Calculated properties

compound  space group  system  functional  remark  result
Ba₂Cu₂STeSe  Cm  +2% biaxial strain parallel to (001), zero out-of-plane strain  HSE  without LO-TO splitting  top zone-centre optical mode 239 cm⁻¹
Ge₄SnSSe₄  R3m  -  r²SCAN  doubtful: it relaxed to a cell whose proportions differ from the given one's by over 8%  lowest q = 0 optical phonon frequency ν_opt (minus sign if imaginary) 34.81 cm⁻¹
InGa₆P₇  R3m  -  GGA-PBEsol  doubtful  ε(0) 13.0
Pt₂Cu₃Ag₃  Fmmm  -  HSE  -  electronic DOS in a window of about ±0.4 eV centered on the Fermi energy 0.225 states/eV per atom; highest Γ-point phonon frequency of the simulation cell 230.8 cm⁻¹
WAu₄  R-3m  -  optB88-vdW  -  V/N 17.7 Å³/atom
VWGe₂Si₂  C2/m  using the TaWGe₂Si₂ cell parameters  GGA-PBEsol  -  EPC constant λ 0.224; average distance an electron travels between collisions at 300 K 8.926 nm
Li2MgSnSe3S  P1  -  PET-OMAD-S (machine-learned potential)  without LO-TO splitting  top zone-centre optical mode 374 cm⁻¹
VNbCN  P4/nmm  -  r²SCAN  -  formation enthalpy -0.85 eV atom⁻¹